Simulation summary

substitutional S on the site of a threefold N with two Si and one Ga neighbours, near the Si$_{3}$N$_{4}$/polar GaN interface, interface 1 between GaN (Ga face, (0001)) and amorphous Si$_{3}$N$_{4}$, 1.4 Å into the Si$_{3}$N$_{4}$ by HISS (remark: one site in one model; not checked against measurements) → passivation reaction energy (negative if exothermic) exchanging atoms with orthorhombic S8 and N2 molecules (Fermi level at mid-gap of GaN) -1.16 eV
the reaction Al(CH3)F* → Al(CH3)* + F* on Al/Rh-terminated RhAl(110) precovered with 6.9 Al(CH3) per nm², 1.01 nm² cell by rev-vdW-DF2 (remark: this method missed its lab check on clean surfaces' barriers; the saddle has no imaginary mode on a rigid slab; the surface itself rearranges; the layer rearranges into a higher form than its reference, and a lower one may exist) → transition-state destabilisation relative to the clean surface, both energies referenced to the gas (positive = less stable) 2.24 eV